Formula & Symmetry & Theory & Remark & Result \\
\hline
monoclinic SnCs$_{2}$TeSe$_{2}$ & C2/m, no. 12 & r²SCAN+rVV10 & - & heat of formation -1.02 eV per atom \\
La3ScSb5 & P63/mcm & r²SCAN+rVV10 & - & n(La 5d) per atom summed over filled states 2.1; n(La 4f) per atom summed over filled states 0.2; normalized first moment of the occupied La 4f projected density of states about E$_{F}$ -1.23 eV; n(Sc 3d) per atom summed over filled states 1.9; normalized first moment of the occupied Sc 3d projected density of states about E$_{F}$ -1.86 eV; n(Sb 5s) per atom summed over filled states 1.6 \\
C6H16Br4N2Pb & P21/c & r²SCAN+rVV10 & - & m$_{h}$* (∥ c) 0.42 mₑ; m$_{h}$* along b 0.44 mₑ \\
trigonal MnZnF$_{6}$ & P$\bar{3}$1c, no. 163 & r²SCAN+U shifted to the HSE06 gap & - & direct-transition absorption onset at α = 1 × 10⁴ cm⁻¹ 4.90 eV; computed onset–gap separation (E$_{onset}$ − E$_{gap}$) 0.10 eV; direct-transition absorption onset at α = 10 × 10⁴ cm⁻¹ 5.05 eV; coefficient of direct absorption for 589 nm light 0.00 per μm; ideal solar cell efficiency for a 0.5 μm thick absorber with direct absorption only 0.0 % \\
orthorhombic rubidium dimolybdate & Ama2, no. 40 & r²SCAN & - & rigidity modulus 13.7 GPa; modulus of elasticity 35.3 GPa; Poisson ratio (ν) 0.29; mass per unit volume 4.00 g/cc; inverse volume compressibility 27.9 GPa; A$_{U}$ 0.10 \\
orthorhombic MoV & Cmmm, no. 65 & r²SCAN & metallic, and in good metals electrons carry most of the heat & Wiedemann–Franz estimate of κ$_{e}$ at T = 300 K 92 W m⁻¹ K⁻¹; Pugh's ductility index (B/G) 3.13; v$_{l}$ 6.28 km s⁻¹; transverse acoustic velocity 2.97 km s⁻¹; Debye sound velocity v$_{D}$ 3.34 km s⁻¹; θ$_{Debye}$ 409 K; minimum lattice thermal conductivity κ$_{min}$ 1.1 W m⁻¹ K⁻¹ \\
tetragonal Pt$_{4}$Pd$_{5}$ & I4/mmm, no. 139 & r²SCAN & - & magnetic moment per atom 0.00 Bohr magnetons per atom \\
cubic InPtY$_{4}$ & F$\bar{4}$3m, no. 216 & r²SCAN & - & n(In 5p) per atom summed over filled states 2.5; normalized first moment of the occupied In 5p projected density of states about E$_{F}$ -2.04 eV \\
tetragonal Rh$_{4}$La$_{2}$AsP$_{3}$ & P$\bar{4}$m2, no. 115 & r²SCAN & - & density of states at the Fermi level 0.54 per eV per atom \\
tetragonal AuPd$_{4}$Ca$_{5}$ & P4/mmm, no. 123 & r²SCAN & - & unscreened plasma frequency 4.60 eV; RMS Fermi velocity 6.86 ×10⁵ m/s; product of electrical resistivity ρ and carrier mean free path λ 18.6 ×10⁻¹⁶ Ω m²; minimum plasma energy ħω_p 4.38 eV; maximum Drude plasma frequency 4.71 eV; resistivity scaling figure of merit ρλ for the best axis 17.5 ×10⁻¹⁶ Ω m² \\
orthorhombic Ir$_{3}$Ca$_{2}$Ge$_{5}$ & Ibam, no. 72 & r²SCAN & - & optical absorption per unit volume of a small spherical particle in water between 400 and 700 nm 16 μm²/μm³; optical absorption per unit volume of a small spherical particle in water between 700 and 1350 nm 6.5 μm²/μm³ \\
monoclinic VSr$_{2}$N$_{3}$ & C2/c, no. 15 & r²SCAN shifted to the HSE06 gap & - & b-axis refractive index at 589 nm 2.66; principal refractive index at 589 nm (axis inclined 28° to c) 2.68; refractive index at 589 nm in a direction 28° from the a axis 2.75 \\